r2SCAN with HSE06 band edges run on MnP4 (Cc), S on P's site, site 4a at 0.2 0.25 0.44 (remark: further charges may be stable) finished: charge-state transition level (0/+1) referenced to the VBM = 1.08 eV, charge-state transition level (0/+1) under the CBM = 0.64 eV
r2SCAN with HSE06 band edges run on BABF (BaAl(BO3)F2) (P-62c, #190), H interstitial (H_i) finished: charge-state transition level (−1/+1) referenced to the VBM = 4.85 eV, charge-state transition level (−1/+1) under the CBM = 3.45 eV
DD-RSH-CAM run on HP2-silicon disulfide, Cl-for-S substitution (ClS), on the 4e position, fractional coordinates 0.41, 0.14, 0.58 finished: charge-state transition level (0/+1) referenced to the VBM = 2.99 eV, charge-state transition level (0/+1) under the CBM = 1.69 eV, charge-state transition level (−1/0) referenced to the VBM = 3.54 eV, charge-state transition level (−1/0) under the CBM = 1.15 eV
hybrid DFT (HSE06) run on sinoite (disilicon dinitride oxide), antisite O on the N sublattice next to a H interstitial (O_N–H_i) (remark: the host may rearrange around O_N–H_i(-2)) finished: charge-state transition level (−2/0) referenced to the VBM = 5.76 eV, charge-state transition level (−2/0) under the CBM = 0.85 eV
DFT (r2SCAN) run on monoclinic hafnium oxide (P21/c, #14), Mg-for-Hf substitution next to a S-for-O substitution (MgHf–SO) (remark: Mg_Hf–S_O(+4) may not be converged) finished: charge-state transition level (+2/+4) referenced to the VBM = 0.53 eV
hybrid DFT (HSE06) run on CaS3O10 (P21/c, #14), C-for-O substitution (CO), on the 4e position, fractional coordinates 0.18, 0.65, 0.35 finished: charge-state transition level (+1/+2) referenced to the VBM = 1.17 eV, charge-state transition level (+1/+2) under the CBM = 6.11 eV, charge-state transition level (0/+1) referenced to the VBM = 2.65 eV, charge-state transition level (0/+1) under the CBM = 4.63 eV
hybrid DFT (HSE06) run on gallium aluminum nitride (GaAlN2) (P3m1, #156), Mg-for-Al substitution (MgAl) (remark: further charges may be stable) finished: charge-state transition level (−1/0) referenced to the VBM = 0.41 eV, charge-state transition level (−1/0) under the CBM = 3.80 eV
r2SCAN with HSE06 band edges run on HgCuAgSiS4 (I-4, #82), S vacancy (VS) (remark: further charges may be stable) finished: charge-state transition level (0/+2) referenced to the VBM = 0.31 eV, charge-state transition level (0/+2) under the CBM = 1.15 eV
r2SCAN with HSE06 band edges run on lanthanum molybdenum oxide (La6MoO12) (R-3, #148), C-for-O substitution (CO), on the 18f position with (x, y, z) = (0.04, 0.18, 0.89) finished: charge-state transition level (+3/+4) referenced to the VBM = 1.07 eV, charge-state transition level (+3/+4) under the CBM = 2.65 eV, charge-state transition level (+2/+3) referenced to the VBM = 1.47 eV, charge-state transition level (+2/+3) under the CBM = 2.25 eV, charge-state transition level (+1/+2) referenced to the VBM = 2.55 eV, charge-state transition level (+1/+2) under the CBM = 1.17 eV
DD-RSH-CAM run on GeSiSe3 (C2/m, #12), P-for-Si substitution (PSi) finished: charge-state transition level (−1/+1) referenced to the VBM = 0.80 eV, charge-state transition level (−1/+1) under the CBM = 0.98 eV
DFT (r2SCAN) run on diamond cubic silicon (Fd-3m, #227), substitutional Ge atom next to a substitutional Pt atom (GeSi–PtSi) finished: charge-state transition level (+1/+2) referenced to the VBM = -0.02 eV, charge-state transition level (0/+1) referenced to the VBM = 0.27 eV, charge-state transition level (−1/0) referenced to the VBM = 0.70 eV
hybrid DFT (HSE06) run on α-lanthanum sulfide, Ca-for-La substitution (CaLa), 4c site (0.14, 0.25, 0.2) finished: charge-state transition level (−1/+1) referenced to the VBM = 0.50 eV, charge-state transition level (−1/+1) under the CBM = 1.23 eV